According to vdW-DF2, PbSe2Zn (space group P63mc, #186) has a hole effective mass (harmonic mean over directions) of 0.725 m_0.
At the PBEsol level, Al6As5P (space group Cm, #8) shows a bulk modulus B of 75 GPa.
At the HISS level, the C4MoNb2W (11-20) surface (space group P3m1, #156) (d_slab = 5.9 Å) (remark: doubtful: it includes the strain energy of another functional's geometry) shows a surface energy σ of 3.3 J/m².
According to HSE06, the Co3NiRu2 (11-20) surface (space group P3m1, #156) (d_slab = 5.2 Å) (remark: doubtful: it includes the strain energy of another functional's geometry) has a surface energy σ of 2.3 J/m².
At the TM level, Lu at the Y position (11-fold site) in Bi2GaY6 (space group P31m, #157) (substituted fraction x = 1/18) shows a DOS within ~0.4 eV of EF of 1.333 states/eV per atom.
According to r2SCAN, a neutral B vacancy defect (site 1 of 3) in B3NbSc (space group Cmcm, #63) (simulation box of 50 atoms) has a DOS within ~0.4 eV of EF of 0.301 states/eV per atom.
At the HSE06 level, the NiV8 (100) surface (space group I4/mmm, #139) (d_slab = 17.4 Å) (remark: doubtful: it includes the strain energy of another functional's geometry) shows a surface energy σ of 3.3 J/m².
At the LDA level, a (001)-oriented film of Mo2Ta5 (~14 Å slab cut parallel to {310} of the cubic parent structure, with Nb occupying the outermost Ta sites) shows a DOS within ~0.2 eV of EF of 0.896 states/eV per atom.